First-principles data

Q: What does HSE06 hybrid DFT give for a (1 0 0) slab of Y$_{4}$GeO$_{8}$ in Pnma (top layer 2 O, then Y and Ge, from the bulk band edges)?
A: The VBM depth below vacuum is 6.64 eV.

Q: What does HSE06 hybrid DFT give for a (1 -1 0) slab of MoSb$_{2}$O$_{6}$ in P-1 (top layer O, then MoSb$_{2}$, O and 2 O, from the bulk band edges)?
A: The VBM depth below vacuum is 6.94 eV.

Q: What does HSE06 hybrid DFT give for a (1 0 1) slab of stannite-type Cu$_{2}$FeGeSe$_{4}$ (top layer a half layer of Ge, then Se, from the bulk band edges)?
A: The VBM depth below vacuum is 5.87 eV.

Task: estimate the r2SCAN meta-GGA result for a (0 1 1) slab of Ba$_{2}$Cd(HPO$_{4}$)$_{2}$(H$_{2}$PO$_{4}$)$_{2}$ in P2$_{1}$/c (top layer BaHO$_{2}$, then HO, from the bulk band edges).
Answer: VBM depth below vacuum 6.92 eV

Task: estimate the r²SCAN+rVV10 result for a (0 0 1) slab of In$_{4}$GeSb$_{2}$Te in I-42m (top layer a half layer of Sb, then 2 In, from the bulk band edges).
Answer: VBM depth below vacuum 4.83 eV

Task: estimate the r2SCAN meta-GGA result for a (0 1 0) slab of CaTiO$_{3}$ in Cmcm (top layer O, then Ti$_{2}$O$_{2}$, from the bulk band edges).
Answer: VBM depth below vacuum 6.73 eV

Task: estimate the r²SCAN+rVV10 result for the (101) surface of anti-Ruddlesden-Popper Sr4P2O in I4/mmm (ending in Sr over P, from the bulk band edges).
Answer: VBM depth below vacuum 2.64 eV

Q: What does HSE06 hybrid DFT give for a (0 0 1) slab of CaV$_{2}$O$_{4}$ in C222$_{1}$ (top layer O, then V, from the bulk band edges)?
A: The VBM depth below vacuum is 5.23 eV.